DFT results

* Y3Ni6Ge2 (space group Im-3m): r2SCAN colour CIELAB (L*) 84, colour CIELAB (a*) -2, colour CIELAB (b*) 16, colour CIELAB (C*) 16
* Ca-Au-Bi compound Ca8Au2Bi (space group C2/m, No. 12): r2SCAN colour CIELAB (L*) 79, colour CIELAB (a*) 1, colour CIELAB (b*) 9, colour CIELAB (C*) 9
* Ti-Co-Al compound TiCo2Al3 (space group P4/mmm, No. 123): r2SCAN colour CIELAB (L*) 74, colour CIELAB (a*) 2, colour CIELAB (b*) 3, colour CIELAB (C*) 4
* Zr-Rh-Zn-In compound ZrRh4Zn2In (space group P4/mmm, No. 123): r2SCAN colour CIELAB (L*) 77, colour CIELAB (a*) 1, colour CIELAB (b*) 0.00, colour CIELAB (C*) 1
* titanium ruthenium arsenide TiRuAs (space group P-62m, No. 189): r2SCAN colour CIELAB (L*) 79, colour CIELAB (a*) -2, colour CIELAB (b*) 3, colour CIELAB (C*) 4
* Nb-Fe-Ga compound Nb6FeGa2 (space group P-62m, No. 189): r2SCAN colour CIELAB (L*) 79, colour CIELAB (a*) 1, colour CIELAB (b*) 2, colour CIELAB (C*) 2
* Ni3In2Sn (space group P6/mmm): r2SCAN colour CIELAB (L*) 77, colour CIELAB (a*) 8, colour CIELAB (b*) 12, colour CIELAB (C*) 15
* barium rhodium arsenide BaRh4As2 (space group P42/mnm, No. 136): r2SCAN colour CIELAB (L*) 83, colour CIELAB (a*) -2, colour CIELAB (b*) 7, colour CIELAB (C*) 7
* MgPdSn3 (space group C2/m): r2SCAN colour CIELAB (L*) 87, colour CIELAB (a*) -1, colour CIELAB (b*) 1, colour CIELAB (C*) 1
* Y-Pd-Pt-Ga compound YPdPt2Ga2 (space group P-3m1, No. 164): r2SCAN colour CIELAB (L*) 80, colour CIELAB (a*) 1, colour CIELAB (b*) 8, colour CIELAB (C*) 8
* SrMnGe3 (space group P63/mmc): r2SCAN colour CIELAB (L*) 80, colour CIELAB (a*) -1, colour CIELAB (b*) 2, colour CIELAB (C*) 3
* Ba-Pt-Cu compound Ba3Pt7Cu2 (space group R-3m, No. 166): r2SCAN colour CIELAB (L*) 80, colour CIELAB (a*) 1, colour CIELAB (b*) 4, colour CIELAB (C*) 4
* Ni-Pt-In compound NiPt2In4 (space group R-3m, No. 166): r2SCAN colour CIELAB (L*) 83, colour CIELAB (a*) 0.00, colour CIELAB (b*) 6, colour CIELAB (C*) 6
* La-Al compound LaAl4 (space group I4/mmm, No. 139): r2SCAN colour CIELAB (L*) 81, colour CIELAB (a*) 4, colour CIELAB (b*) -4, colour CIELAB (C*) 6
* La-Au-In compound LaAuIn4 (space group Cmcm, No. 63): r2SCAN colour CIELAB (L*) 83, colour CIELAB (a*) 1, colour CIELAB (b*) 0.00, colour CIELAB (C*) 1
* Cr-Mn-Zn compound Cr2MnZn (space group P4mm, No. 99): r2SCAN colour CIELAB (L*) 74, colour CIELAB (a*) 0.00, colour CIELAB (b*) -2, colour CIELAB (C*) 2
* Mg-Pt-Ga compound Mg4Pt5Ga (space group P4/mmm, No. 123): r2SCAN colour CIELAB (L*) 81, colour CIELAB (a*) 2, colour CIELAB (b*) 3, colour CIELAB (C*) 3
* Ca-Ir-Pd-Al compound Ca2IrPdAl4 (space group Amm2, No. 38): r2SCAN colour CIELAB (L*) 76, colour CIELAB (a*) 7, colour CIELAB (b*) 10, colour CIELAB (C*) 12
* Zr-Co-Ag compound Zr2Co2Ag (space group P4/mbm, No. 127): r2SCAN colour CIELAB (L*) 79, colour CIELAB (a*) 1, colour CIELAB (b*) 0.00, colour CIELAB (C*) 1
* Ba-Ca-Zn compound BaCa2Zn (space group I4/mmm, No. 139): r2SCAN colour CIELAB (L*) 84, colour CIELAB (a*) 3, colour CIELAB (b*) 14, colour CIELAB (C*) 14
* Sr-Ag-Sn compound SrAgSn2 (space group Cmcm, No. 63): r2SCAN colour CIELAB (L*) 74, colour CIELAB (a*) 0.00, colour CIELAB (b*) -1, colour CIELAB (C*) 1
* ruthenium zinc phosphide Ru2ZnP (space group Cmcm, No. 63): r2SCAN colour CIELAB (L*) 73, colour CIELAB (a*) 2, colour CIELAB (b*) 2, colour CIELAB (C*) 2
* Pd8Au2Se (space group Imm2): r2SCAN colour CIELAB (L*) 81, colour CIELAB (a*) 2, colour CIELAB (b*) 3, colour CIELAB (C*) 3
* Sr-Mg-In-Sn compound SrMg2InSn (space group I4mm, No. 107): r2SCAN colour CIELAB (L*) 79, colour CIELAB (a*) 1, colour CIELAB (b*) 8, colour CIELAB (C*) 8
* Zr-Pt compound ZrPt3 (space group P63/mmc, No. 194): r2SCAN colour CIELAB (L*) 80, colour CIELAB (a*) 0.00, colour CIELAB (b*) 2, colour CIELAB (C*) 2
* lanthanum rhodium zinc silicide LaRh2ZnSi (space group P4/nmm, No. 129): r2SCAN colour CIELAB (L*) 77, colour CIELAB (a*) 1, colour CIELAB (b*) 1, colour CIELAB (C*) 2
* Ta-Cu-Al compound TaCuAl (space group Amm2, No. 38): r2SCAN colour CIELAB (L*) 79, colour CIELAB (a*) 0.00, colour CIELAB (b*) 5, colour CIELAB (C*) 5
* Zr3GeCN (space group P-3m1, No. 164): r2SCAN colour CIELAB (L*) 80, colour CIELAB (a*) -1, colour CIELAB (b*) 4, colour CIELAB (C*) 5
* Sr-Pt-Zn compound SrPt3Zn2 (space group P6/mmm, No. 191): r2SCAN colour CIELAB (L*) 80, colour CIELAB (a*) -2, colour CIELAB (b*) -3, colour CIELAB (C*) 4
* Sc-Zr-Cu compound Sc3ZrCu2 (space group P4mm, No. 99): r2SCAN colour CIELAB (L*) 80, colour CIELAB (a*) -2, colour CIELAB (b*) 7, colour CIELAB (C*) 7
* Sc-Ni-Ir-Al compound Sc3Ni2IrAl3 (space group P-62m, No. 189): r2SCAN colour CIELAB (L*) 79, colour CIELAB (a*) -5, colour CIELAB (b*) 6, colour CIELAB (C*) 8
* Nb-Ir-Al compound NbIr5Al4 (space group P4/mmm, No. 123): r2SCAN colour CIELAB (L*) 74, colour CIELAB (a*) 5, colour CIELAB (b*) 4, colour CIELAB (C*) 6